First-principles data

We ran PET-OMat-S (machine-learned potential) on AuBi2Cs3Rb2 (space group R-3m) and found that its lowest optical phonon at the zone centre (negative if imaginary) is 21.77 cm⁻¹.